formula & symmetry & system & theory & remark & result \\
\hline
Ruddlesden–Popper Sr$_3$Ti$_2$O$_7$ & - & Na$_\text{Sr}$ defect & the study of a defect (r2SCAN, against HSE06's band edges) & - & defect's formation energy in mid-gap, under the growth that favours it 0.35 eV \\
Ag4Ta7SbF48 & P1 & - & r2SCAN+D4 & - & formation energy -2.97 eV/atom \\
Bi$_3$InS$_6$ & P2$_1$/m, no. 11 & element: S & r2SCAN+rVV10 & - & energy of a vacancy of S in a face 1.64 eV \\
La$_8$Ti$_8$Sb$_7$AsO$_{48}$ (0001) & P312, no. 149 & - & DFT (r2SCAN) & - & surface energy 1.26 J/m2 \\
wurtzite-derived ZnSiN$_2$ (100) & - & - & DFT (r2SCAN) & - & semilocal electron affinity 2.55 eV; semilocal ionisation energy 6.39 eV \\
double perovskite Sr$_2$ScTaO$_6$ & P2$_1$/c, no. 14 & - & DFT (r2SCAN) & - & volume 13.1 Å³/atom \\
GePd$_{2}$Tb & Pnma & - & RPBE & −1.25 eV on another face & adsorption energy of CO by RPBE -0.83 eV \\
HfTiN2 & R-3m & interstitial Co & DFT (r2SCAN) & - & binding energy of one added Co atom -5.10 eV; volume that one added Co atom takes up 16.2 Å³; change of the cell's net moment with one Co atom added 0.00 μB \\
MgAu$_2$F$_8$ & P2$_1$/c, no. 14 & - & r2SCAN+rVV10 & - & formation energy -1.93 eV/atom \\
HgSb$_2$ (411) & I4$_1$22, no. 98 & - & r2SCAN+rVV10 & - & surface energy 0.39 J/m2 \\
NiAl15W8O48 & C2 & - & hybrid DFT (HSE06) & - & calculated band gap 2.37 eV \\
C15 CaNi$_2$ & - & - & DFT (r2SCAN) & - & surface energy of the lowest termination of the easiest face 0.87 J/m²; work function of the lowest termination of the easiest face 2.92 eV \\
CdIn$_2$GeN$_4$ & I-42m, no. 121 & Se$_\text{N}$ defect & a hydrogen-like model (on r2SCAN's band mass) & a hydrogen-like estimate & defect's donor level by HSE06, below the conduction-band bottom 0.01 eV; defect's deepest level by HSE06, from the nearer band edge 0.01 eV \\
CaCu$_2$S$_2$ & P-3m1, no. 164 & neutral Va$_\text{Cu}$ defect, Cu-rich & DFT (r2SCAN) & - & formation energy 0.07 eV \\
Nb$_2$Te & P4/nmm, no. 129 & - & vdW-DF3-opt2 & - & density 8.12 g/cm³; energy above competing phases 8 meV/atom; states at Fermi level 0.83 per eV per atom \\
Li$_2$ZnGeTe$_4$ & I-4, no. 82 & - & DFT (r2SCAN) & - & volume 30.0 Å³/atom \\